Formula & Symmetry & System & Functional & Remark & Result \\
\hline
RhCu & P-6m2, hexagonal & - & PW91 & - & volume 13.4 A^3/atom \\
CsSrI3 (cesium strontium iodide) & Cm, monoclinic & - & HSE06@PBE & - & calculated Eg (direct) 4.885 eV \\
GaAl3AsSb3 & Cm & +1% biaxial strain in the (100) plane & DFT-PBEsol & - & effective mass of electrons 0.05 m_e \\
Pb2TiSnO6 & Fm-3m, cubic & +1% uniaxial strain along [110] & DFT-PBEsol & - & total energy per atom referenced to zero strain 0.373 meV/atom; uniaxial stress (tension positive) 1.265 GPa \\
InGaAlN3 & Cmc21, orthorhombic & +0.5% biaxial strain in the (010) plane & DFT-PBE & - & calculated energy gap 1.44 eV \\
NbW2SiGe5 & Cm, monoclinic & - & PET-MAD-S 1.6 (machine-learned potential) & without LO-TO splitting & highest Γ-point phonon frequency 311 cm^-1 \\
TiV & Pm-3m, cubic & - & PET-MAD-S 1.6 (machine-learned potential) & without LO-TO splitting & highest Γ-point phonon frequency 259 cm^-1 \\
YAlSe3 & Imma, orthorhombic & - & WC & doubtful: it includes the strain energy of another functional's geometry & enthalpy of formation -1.29 eV/atom \\
Cu2CdTiTe4 & I-42m, tetragonal & +1% uniaxial strain along [110] & DFT-PBE & - & calculated Eg (direct) 0.397 eV \\
Cu2NF & P-4m2, tetragonal & - & r²SCAN+rVV10 & - & DOS within ~0.2 eV of EF 0.312 states/eV per atom; average Fermi velocity 3.633 10⁵ m/s \\
ordered Cd0.5Zn0.5O & P3m1, trigonal & - & DFT-PBEsol & - & enthalpy of formation -1.20 eV/atom \\
CdScInO4 & R3m, rhombohedral & +1.5% uniaxial strain along [0001] & DFT-PBE & - & volume 14.3 A^3/atom \\
BaHf2O5 & C2/m, monoclinic & - & DFT-PBEsol & - & volume 14.7 A^3/atom \\
MnTe (manganese monotelluride) & I-4m2, tetragonal & - & hybrid DFT (HSE06) & - & magnetization M 0.00 μ_B/atom \\
ZnSe2O5 & Pbcn & - & DFT-PBEsol & - & volume 13.3 A^3/atom \\
ordered Zr0.25Ti1.75N & Cm, monoclinic & +1% biaxial strain in the (001) plane & PET-OMat-S (machine-learned potential) & - & total energy per atom referenced to zero strain 1.220 meV/atom; average in-plane stress (tensile positive) 2.806 GPa \\